K3CePr2Se6 (space group C2/m) was studied in r2SCAN+rVV10, where its energy separation between the spin-up and spin-down valence band maxima equals 1.43 eV and its width of the fully spin-polarized energy window above the CBM equals 0.05 eV.
Within r2SCAN+rVV10, SO3 (space group Ama2) is found to have a hole mass along the a-axis of 4.0 m₀, a hole mass parallel to the c-axis of 33 m₀ and a hole effective mass along b of 42 m₀.
Zr2MnSi2 (space group P4/mbm) was studied in r2SCAN, where its optical reflectivity R at 450 nm equals 45 %, its optical reflectivity R at 550 nm equals 47 %, its optical reflectivity R at 633 nm equals 49 % and its optical reflectivity R at 650 nm equals 50 %.
C12H20Cl2PdS2 (space group P-1) was studied in r2SCAN+rVV10 shifted to the HSE06 gap, where its n(0) equals 1.81, its high-frequency dielectric constant ε∞ equals 3.28, its RI at 589 nm equals 1.85, its long-wavelength Δn equals 0.138, its double refraction for 589 nm light equals 0.162 and its constringence equals 28.
In8GaBi2 (space group C2/m) was studied in r2SCAN, where its Fermi-level density of states g(EF) in the presence of SOC equals 0.44 per eV per atom.
Ti4VPd (space group C2/m) was studied in r2SCAN, where its stiffness matrix element C11 equals 186 GPa, its stiffness matrix element C12 equals 110 GPa, its stiffness matrix element C13 equals 88.0 GPa, its stiffness matrix element C22 equals 211 GPa, its stiffness matrix element C23 equals 86.6 GPa and its stiffness matrix element C33 equals 231 GPa.
BaB2S6 (space group Cmce) was studied in r2SCAN, where its n-type DOS effective mass equals 2.7 m₀, its conduction-band effective DOS at 300 K equals 1.1e+20 cm^-3, its energy separation to the next conduction band equals 0.09 eV, its hole effective mass equals 0.97 m₀, its valence-band density-of-states effective mass equals 0.96 m₀ and its effective DOS Nv (T = 300 K) equals 2.4e+19 cm^-3.
Within r2SCAN, WTeO6 (space group P21/c) is found to have a r2SCAN band gap without spin-orbit coupling of 2.37 eV.